DFT results

Compound, System, Method, Remark, Result
amorphous Ga-Zn oxide (Ga:Zn = 1:1), "O atom (neighbours Ga at 1.84 Å (which has 4 O), Zn at 1.98 Å (4 O), Zn at 2.04 Å (4 O), Zn at 2.21 Å (4 O)), defect-free, quenched sample 1, 1 eV broadening, energy scale calibrated to ZnO's measured peak", r2SCAN with a full core hole, such values missed their lab check; a learned potential made the glass, X-ray absorption onset E_onset at the O K edge (0.25 Mb criterion) 532.57 eV; centre of gravity of the oxygen K-edge X-ray absorption spectrum over 528–548 eV 538.56 eV; O K-edge NEXAFS peak position (1st of 2) 534.6 eV; position of the 2nd of 2 oxygen K-edge absorption peaks 544.9 eV
a-In–Ga–Zn–O with cation ratio In:Ga:Zn = 5:1:6, "O atom (neighbours Zn at 1.94 Å (which has 3 O), Zn at 1.98 Å (4 O), Zn at 1.98 Å (4 O), In at 2.16 Å (5 O); 3.17 Å from the defect) at an O vacancy (charge +2; the missing O was bonded to 1 In and 2 Zn; nearest metals In at 2.2 Å, Zn at 2.7 Å, Zn at 2.8 Å, Zn at 2.8 Å and Zn at 3.0 Å), 1 eV broadening, energies calibrated against the measured ZnO peak", r2SCAN with a full core hole, such values missed their lab check; a learned potential made the glass; includes a lasting rearrangement of the glass, X-ray absorption onset E_onset at the O K edge (0.25 Mb criterion) 532.17 eV; centre of gravity of the oxygen K-edge X-ray absorption spectrum over 528–548 eV 538.46 eV; O K-edge NEXAFS peak position (1st of 3) 534.1 eV; position of the 2nd of 3 oxygen K-edge absorption peaks 535.5 eV; photon energy at the 3rd of 3 O K-edge absorption maxima 541.4 eV
amorphous Ga-Zn-O with Ga:Zn = 2:1, "mean spectrum of 8 random O atoms, quenched sample no. 3, free of defects, convolved with a 1 eV broadening function, energies calibrated on the observed peak of ZnO", r2SCAN with half a core hole, such values missed their lab check; a learned potential made the glass, X-ray absorption onset E_onset at the O K edge (0.25 Mb criterion) 532.69 eV; centre of gravity of the oxygen K-edge X-ray absorption spectrum over 528–548 eV 539.26 eV; photon energy hν of the single maximum in the O K-edge photoabsorption cross-section 538.3 eV
amorphous In-Ga-O with In:Ga = 1:2, "O atom (neighbours Ga at 1.85 Å (which has 4 O), In at 2.09 Å (6 O), In at 2.14 Å (5 O)), quenched sample no. 1, free of defects, convolved with a 1 eV broadening function, energies calibrated on the observed peak of ZnO", LAK with a full core hole on r2SCAN geometries, such values missed their lab check; a learned potential made the glass, X-ray absorption onset E_onset at the O K edge (0.25 Mb criterion) 532.12 eV; centre of gravity of the oxygen K-edge X-ray absorption spectrum over 528–548 eV 538.41 eV; O K-edge NEXAFS peak position (1st of 2) 533.6 eV; position of the 2nd of 2 oxygen K-edge absorption peaks 536.9 eV
amorphous Ga2O3, "O atom (of a hydroxyl; neighbours Ga at 1.83 Å (which has 4 O), Ga at 1.94 Å (4 O); H at 1.006 Å; 1.01 Å from the defect) at interstitial H (charge +1; as a hydroxyl; nearest metals Ga at 2.3 Å, Ga at 2.4 Å, Ga at 2.4 Å, Ga at 2.5 Å and Ga at 2.9 Å), 1 eV broadening, energies calibrated against the measured ZnO peak", LAK with a full core hole on r2SCAN geometries, such values missed their lab check; a learned potential made the glass, X-ray absorption onset E_onset at the O K edge (0.25 Mb criterion) 534.14 eV; centre of gravity of the oxygen K-edge X-ray absorption spectrum over 528–548 eV 540.02 eV; photon energy hν of the single maximum in the O K-edge photoabsorption cross-section 539.9 eV
amorphous In-Zn oxide (In:Zn = 1:2), "O atom (neighbours In at 2.09 Å (which has 5 O), In at 2.22 Å (6 O), In at 2.29 Å (6 O), In at 2.31 Å (6 O)), defect-free, quenched sample 6, 1 eV broadening, energy scale calibrated to ZnO's measured peak", r2SCAN with half a core hole, such values missed their lab check; a learned potential made the glass, X-ray absorption onset E_onset at the O K edge (0.25 Mb criterion) 531.08 eV; centre of gravity of the oxygen K-edge X-ray absorption spectrum over 528–548 eV 538.14 eV; O K-edge NEXAFS peak position (1st of 2) 533.5 eV; position of the 2nd of 2 oxygen K-edge absorption peaks 538.5 eV
amorphous In-Ga-Zn oxide (In:Ga:Zn = 1:2:1), "O atom (neighbours Ga at 1.82 Å (which has 4 O), Ga at 1.88 Å (4 O), In at 2.15 Å (5 O)), defect-free, quenched sample 7, 1 eV broadening, energy scale calibrated to ZnO's measured peak", r2SCAN with half a core hole, such values missed their lab check; a learned potential made the glass, X-ray absorption onset E_onset at the O K edge (0.25 Mb criterion) 532.35 eV; centre of gravity of the oxygen K-edge X-ray absorption spectrum over 528–548 eV 539.10 eV; O K-edge NEXAFS peak position (1st of 4) 533.7 eV; position of the 2nd of 4 oxygen K-edge absorption peaks 537.7 eV; photon energy at the 3rd of 4 O K-edge absorption maxima 540.1 eV; 4th peak energy in O K-XANES (of 4 peaks) 544.7 eV
amorphous InGaZnO4 generated with a cooling rate of 270 K/ps, "mean spectrum of 8 random O atoms, quenched sample no. 6, free of defects, convolved with a 1 eV broadening function, energies calibrated on the observed peak of ZnO", r2SCAN with a full core hole, such values missed their lab check; a learned potential made the glass, X-ray absorption onset E_onset at the O K edge (0.25 Mb criterion) 532.08 eV; centre of gravity of the oxygen K-edge X-ray absorption spectrum over 528–548 eV 538.53 eV; photon energy hν of the single maximum in the O K-edge photoabsorption cross-section 534.3 eV
amorphous In-Zn-O with In:Zn = 5:1, "O atom (of a hydroxyl; neighbours In at 2.14 Å (which has 5 O), In at 2.22 Å (6 O), In at 2.33 Å (5 O); H at 1.001 Å; 1.0 Å from the defect) at interstitial H (charge +1; as a hydroxyl; nearest metals In at 2.5 Å, In at 2.6 Å, In at 2.7 Å, In at 2.9 Å and In at 3.0 Å), 1 eV broadening, energies calibrated against the measured ZnO peak", r2SCAN with half a core hole, such values missed their lab check; a learned potential made the glass, X-ray absorption onset E_onset at the O K edge (0.25 Mb criterion) 533.42 eV; centre of gravity of the oxygen K-edge X-ray absorption spectrum over 528–548 eV 539.96 eV; O K-edge NEXAFS peak position (1st of 2) 535.0 eV; position of the 2nd of 2 oxygen K-edge absorption peaks 540.6 eV
amorphous In-Ga-O with In:Ga = 1:5, "O atom (neighbours Ga at 1.86 Å (which has 4 O), Ga at 1.90 Å (5 O), Ga at 1.90 Å (5 O)), quenched sample no. 6, free of defects, convolved with a 1 eV broadening function, energies calibrated on the observed peak of ZnO", r2SCAN with half a core hole, such values missed their lab check; a learned potential made the glass, X-ray absorption onset E_onset at the O K edge (0.25 Mb criterion) 533.47 eV; centre of gravity of the oxygen K-edge X-ray absorption spectrum over 528–548 eV 539.44 eV; photon energy hν of the single maximum in the O K-edge photoabsorption cross-section 537.5 eV
amorphous Ga-Zn-O with Ga:Zn = 1:5, "O atom (neighbours Zn at 1.87 Å (which has 4 O), Ga at 1.87 Å (3 O), Zn at 1.91 Å (4 O); 2.42 Å from the defect) at an O vacancy (charge 0; the missing O was bonded to 1 Ga and 3 Zn; nearest metals Ga at 1.5 Å, Zn at 1.6 Å, Zn at 2.7 Å, Zn at 2.8 Å and Zn at 3.1 Å), 1 eV broadening, energies calibrated against the measured ZnO peak", r2SCAN with a full core hole, such values missed their lab check; a learned potential made the glass, X-ray absorption onset E_onset at the O K edge (0.25 Mb criterion) 531.91 eV; centre of gravity of the oxygen K-edge X-ray absorption spectrum over 528–548 eV 538.94 eV; O K-edge NEXAFS peak position (1st of 2) 536.3 eV; position of the 2nd of 2 oxygen K-edge absorption peaks 545.6 eV
a-In–Ga–Zn–O with cation ratio In:Ga:Zn = 2:1:2, "O atom (neighbours Ga at 1.81 Å (which has 4 O), Zn at 2.01 Å (3 O), In at 2.43 Å (6 O), In at 2.51 Å (6 O); 3.15 Å from the defect) at an O vacancy (charge 0; the missing O was bonded to 3 In and 1 Zn; nearest metals In at 1.7 Å, Zn at 1.8 Å, In at 2.1 Å, In at 2.6 Å and Zn at 3.5 Å), 1 eV broadening, energies calibrated against the measured ZnO peak", r2SCAN with half a core hole, such values missed their lab check; a learned potential made the glass, X-ray absorption onset E_onset at the O K edge (0.25 Mb criterion) 531.78 eV; centre of gravity of the oxygen K-edge X-ray absorption spectrum over 528–548 eV 538.43 eV; O K-edge NEXAFS peak position (1st of 2) 534.3 eV; position of the 2nd of 2 oxygen K-edge absorption peaks 539.0 eV
amorphous In-Ga-Zn oxide (In:Ga:Zn = 2:1:1), "O atom (of a hydroxyl; neighbours Zn at 2.08 Å (which has 4 O), In at 2.17 Å (6 O), Zn at 2.21 Å (6 O); H at 0.972 Å; 0.97 Å from the defect) at interstitial H (charge +1; as a hydroxyl; nearest metals Zn at 2.5 Å, In at 2.6 Å, Zn at 2.7 Å, Ga at 2.9 Å and Zn at 2.9 Å), 1 eV broadening, energy scale calibrated to ZnO's measured peak", LAK with a full core hole on r2SCAN geometries, such values missed their lab check; a learned potential made the glass; includes a lasting rearrangement of the glass, X-ray absorption onset E_onset at the O K edge (0.25 Mb criterion) 533.61 eV; centre of gravity of the oxygen K-edge X-ray absorption spectrum over 528–548 eV 538.92 eV; photon energy hν of the single maximum in the O K-edge photoabsorption cross-section 535.8 eV
a-In–Ga–Zn–O with cation ratio In:Ga:Zn = 3:1:1, "O atom (neighbours Ga at 1.86 Å (which has 4 O), Ga at 2.09 Å (4 O), In at 2.17 Å (6 O), In at 2.33 Å (6 O); 2.36 Å from the defect) at an O vacancy (charge 0; the missing O was bonded to 1 In and 2 Ga; nearest metals In at 1.5 Å, Ga at 1.6 Å, Ga at 2.4 Å, Zn at 2.7 Å and In at 3.4 Å), 1 eV broadening, energies calibrated against the measured ZnO peak", r2SCAN with half a core hole, such values missed their lab check; a learned potential made the glass, X-ray absorption onset E_onset at the O K edge (0.25 Mb criterion) 532.25 eV; centre of gravity of the oxygen K-edge X-ray absorption spectrum over 528–548 eV 538.47 eV; O K-edge NEXAFS peak position (1st of 2) 534.4 eV; position of the 2nd of 2 oxygen K-edge absorption peaks 538.9 eV
amorphous In-Ga-Zn oxide (In:Ga:Zn = 10:1:1), "O atom (of a hydroxyl; neighbours In at 2.15 Å (which has 5 O), In at 2.16 Å (5 O), In at 2.33 Å (6 O); H at 0.968 Å; 0.97 Å from the defect) at interstitial H (charge +1; as a hydroxyl; nearest metals In at 2.7 Å, In at 2.7 Å, In at 2.9 Å, Zn at 3.1 Å and In at 3.1 Å), 1 eV broadening, energy scale calibrated to ZnO's measured peak", r2SCAN with half a core hole, such values missed their lab check; a learned potential made the glass, X-ray absorption onset E_onset at the O K edge (0.25 Mb criterion) 533.96 eV; centre of gravity of the oxygen K-edge X-ray absorption spectrum over 528–548 eV 540.09 eV; O K-edge NEXAFS peak position (1st of 3) 536.1 eV; position of the 2nd of 3 oxygen K-edge absorption peaks 538.6 eV; photon energy at the 3rd of 3 O K-edge absorption maxima 540.9 eV
amorphous In-Ga-O with In:Ga = 2:1, "O atom (neighbours Ga at 1.95 Å (which has 4 O), In at 2.23 Å (6 O), In at 2.24 Å (5 O), In at 2.35 Å (6 O); 2.42 Å from the defect) at an O vacancy (charge 0; the missing O was bonded to 2 In and 1 Ga; nearest metals In at 1.9 Å, In at 2.1 Å, Ga at 2.2 Å, In at 3.6 Å and In at 3.6 Å), 1 eV broadening, energies calibrated against the measured ZnO peak", LAK with a full core hole on r2SCAN geometries, such values missed their lab check; a learned potential made the glass; it may ionize in a larger cell, X-ray absorption onset E_onset at the O K edge (0.25 Mb criterion) 531.30 eV; centre of gravity of the oxygen K-edge X-ray absorption spectrum over 528–548 eV 538.12 eV; O K-edge NEXAFS peak position (1st of 2) 533.4 eV; position of the 2nd of 2 oxygen K-edge absorption peaks 539.0 eV
amorphous In-Zn oxide (In:Zn = 1:5), "O atom (of a hydroxyl; neighbours Zn at 1.94 Å (which has 4 O), Zn at 1.97 Å (4 O), Zn at 2.40 Å (4 O); H at 1.014 Å; 1.01 Å from the defect) at interstitial H (charge +1; as a hydroxyl; nearest metals Zn at 2.3 Å, Zn at 2.4 Å, Zn at 2.5 Å, Zn at 2.6 Å and Zn at 3.1 Å), 1 eV broadening, energy scale calibrated to ZnO's measured peak", r2SCAN with half a core hole, such values missed their lab check; a learned potential made the glass, X-ray absorption onset E_onset at the O K edge (0.25 Mb criterion) 533.26 eV; centre of gravity of the oxygen K-edge X-ray absorption spectrum over 528–548 eV 540.10 eV; O K-edge NEXAFS peak position (1st of 2) 536.0 eV; position of the 2nd of 2 oxygen K-edge absorption peaks 541.0 eV
amorphous In-Zn-O with In:Zn = 2:1, "O atom (neighbours Zn at 1.98 Å (which has 4 O), In at 2.07 Å (6 O), In at 2.25 Å (6 O)), quenched sample no. 7, free of defects, convolved with a 1 eV broadening function, energies calibrated on the observed peak of ZnO", LAK with a full core hole on r2SCAN geometries, such values missed their lab check; a learned potential made the glass, X-ray absorption onset E_onset at the O K edge (0.25 Mb criterion) 531.11 eV; centre of gravity of the oxygen K-edge X-ray absorption spectrum over 528–548 eV 537.95 eV; O K-edge NEXAFS peak position (1st of 3) 532.9 eV; position of the 2nd of 3 oxygen K-edge absorption peaks 535.5 eV; photon energy at the 3rd of 3 O K-edge absorption maxima 537.1 eV
a-In–Ga–Zn–O with cation ratio In:Ga:Zn = 3:1:2, "O atom (neighbours Ga at 1.86 Å (which has 4 O), Zn at 1.86 Å (4 O), In at 2.18 Å (6 O)), quenched sample no. 6, free of defects, convolved with a 1 eV broadening function, energies calibrated on the observed peak of ZnO", LAK with a full core hole on r2SCAN geometries, such values missed their lab check; a learned potential made the glass, X-ray absorption onset E_onset at the O K edge (0.25 Mb criterion) 532.05 eV; centre of gravity of the oxygen K-edge X-ray absorption spectrum over 528–548 eV 538.54 eV; O K-edge NEXAFS peak position (1st of 2) 534.2 eV; position of the 2nd of 2 oxygen K-edge absorption peaks 537.7 eV
amorphous In-Ga-Zn oxide (In:Ga:Zn = 2:3:1), "O atom (neighbours Ga at 1.87 Å (which has 4 O), In at 2.25 Å (5 O), In at 2.25 Å (5 O), In at 2.41 Å (6 O)), defect-free, quenched sample 5, 1 eV broadening, energy scale calibrated to ZnO's measured peak", r2SCAN with a full core hole, such values missed their lab check; a learned potential made the glass, X-ray absorption onset E_onset at the O K edge (0.25 Mb criterion) 531.78 eV; centre of gravity of the oxygen K-edge X-ray absorption spectrum over 528–548 eV 538.42 eV; O K-edge NEXAFS peak position (1st of 4) 533.1 eV; position of the 2nd of 4 oxygen K-edge absorption peaks 536.1 eV; photon energy at the 3rd of 4 O K-edge absorption maxima 540.7 eV; 4th peak energy in O K-XANES (of 4 peaks) 544.0 eV
amorphous Ga-Zn-O with Ga:Zn = 5:1, "O atom (neighbours Ga at 1.82 Å (which has 4 O), Ga at 1.91 Å (5 O), Ga at 2.01 Å (6 O)), quenched sample no. 7, free of defects, convolved with a 1 eV broadening function, energies calibrated on the observed peak of ZnO", LAK with a full core hole on r2SCAN geometries, such values missed their lab check; a learned potential made the glass, X-ray absorption onset E_onset at the O K edge (0.25 Mb criterion) 532.91 eV; centre of gravity of the oxygen K-edge X-ray absorption spectrum over 528–548 eV 539.03 eV; O K-edge NEXAFS peak position (1st of 2) 534.9 eV; position of the 2nd of 2 oxygen K-edge absorption peaks 538.9 eV
a-In–Ga–Zn–O with cation ratio In:Ga:Zn = 1:4:1, "O atom (neighbours Ga at 1.84 Å (which has 4 O), Zn at 1.92 Å (4 O), In at 2.26 Å (5 O)), quenched sample no. 5, free of defects, convolved with a 1 eV broadening function, energies calibrated on the observed peak of ZnO", r2SCAN with half a core hole, such values missed their lab check; a learned potential made the glass, X-ray absorption onset E_onset at the O K edge (0.25 Mb criterion) 531.90 eV; centre of gravity of the oxygen K-edge X-ray absorption spectrum over 528–548 eV 538.68 eV; O K-edge NEXAFS peak position (1st of 2) 535.1 eV; position of the 2nd of 2 oxygen K-edge absorption peaks 543.0 eV
amorphous In-Ga oxide (In:Ga = 1:1), "O atom (neighbours In at 2.15 Å (which has 5 O), In at 2.15 Å (6 O), In at 2.15 Å (5 O)), defect-free, quenched sample 6, 1 eV broadening, energy scale calibrated to ZnO's measured peak", LAK with a full core hole on r2SCAN geometries, such values missed their lab check; a learned potential made the glass, X-ray absorption onset E_onset at the O K edge (0.25 Mb criterion) 531.62 eV; centre of gravity of the oxygen K-edge X-ray absorption spectrum over 528–548 eV 537.81 eV; O K-edge NEXAFS peak position (1st of 3) 533.3 eV; position of the 2nd of 3 oxygen K-edge absorption peaks 536.2 eV; photon energy at the 3rd of 3 O K-edge absorption maxima 538.3 eV
amorphous In-Zn-O with In:Zn = 1:1, "O atom (neighbours Zn at 1.87 Å (which has 4 O), Zn at 1.95 Å (4 O), In at 2.03 Å (5 O)), quenched sample no. 5, free of defects, convolved with a 1 eV broadening function, energies calibrated on the observed peak of ZnO", LAK with a full core hole on r2SCAN geometries, such values missed their lab check; a learned potential made the glass, X-ray absorption onset E_onset at the O K edge (0.25 Mb criterion) 530.76 eV; centre of gravity of the oxygen K-edge X-ray absorption spectrum over 528–548 eV 538.46 eV; O K-edge NEXAFS peak position (1st of 4) 533.5 eV; position of the 2nd of 4 oxygen K-edge absorption peaks 536.8 eV; photon energy at the 3rd of 4 O K-edge absorption maxima 542.3 eV; 4th peak energy in O K-XANES (of 4 peaks) 544.9 eV
a-In–Ga–Zn–O with cation ratio In:Ga:Zn = 2:1:3, "O atom (neighbours Ga at 1.89 Å (which has 4 O), Zn at 1.95 Å (5 O), Zn at 1.96 Å (4 O), In at 2.18 Å (6 O)), quenched sample no. 4, free of defects, convolved with a 1 eV broadening function, energies calibrated on the observed peak of ZnO", LAK with a full core hole on r2SCAN geometries, such values missed their lab check; a learned potential made the glass, X-ray absorption onset E_onset at the O K edge (0.25 Mb criterion) 532.59 eV; centre of gravity of the oxygen K-edge X-ray absorption spectrum over 528–548 eV 538.93 eV; O K-edge NEXAFS peak position (1st of 2) 534.7 eV; position of the 2nd of 2 oxygen K-edge absorption peaks 537.3 eV
amorphous In-Ga oxide (In:Ga = 3:1), "O atom (neighbours In at 2.05 Å (which has 5 O), In at 2.06 Å (5 O), In at 2.10 Å (6 O)), defect-free, quenched sample 7, 1 eV broadening, energy scale calibrated to ZnO's measured peak", r2SCAN with a full core hole, such values missed their lab check; a learned potential made the glass, X-ray absorption onset E_onset at the O K edge (0.25 Mb criterion) 531.21 eV; centre of gravity of the oxygen K-edge X-ray absorption spectrum over 528–548 eV 538.44 eV; O K-edge NEXAFS peak position (1st of 4) 533.0 eV; position of the 2nd of 4 oxygen K-edge absorption peaks 535.2 eV; photon energy at the 3rd of 4 O K-edge absorption maxima 540.7 eV; 4th peak energy in O K-XANES (of 4 peaks) 545.4 eV
a-In–Ga–Zn–O with cation ratio In:Ga:Zn = 1:3:6, "O atom (neighbours Ga at 1.87 Å (which has 4 O), Zn at 1.96 Å (4 O), Zn at 2.03 Å (4 O), Zn at 2.04 Å (4 O)), quenched sample no. 7, free of defects, convolved with a 1 eV broadening function, energies calibrated on the observed peak of ZnO", r2SCAN with a full core hole, such values missed their lab check; a learned potential made the glass, X-ray absorption onset E_onset at the O K edge (0.25 Mb criterion) 532.50 eV; centre of gravity of the oxygen K-edge X-ray absorption spectrum over 528–548 eV 538.91 eV; O K-edge NEXAFS peak position (1st of 3) 534.5 eV; position of the 2nd of 3 oxygen K-edge absorption peaks 537.6 eV; photon energy at the 3rd of 3 O K-edge absorption maxima 544.0 eV